Co3 Fe1 Ti6 Zn2 in I4mm | PBEsol | net spin moment 0.11 μB/atom
Ir3 Ni1, thin film exposing the (100) face, about 8 Å thick, with Pt for the outermost Ir | HSE06 | net spin moment 0.37 μB/atom
Fe3S in I-4 | HSE06 | net spin moment 2.09 μB/atom
Co1 La1 Sb2(1 0 0) in P4/nmm, 10.9 Å film | r2SCAN+rVV10 | net spin moment 0.36 μB/atom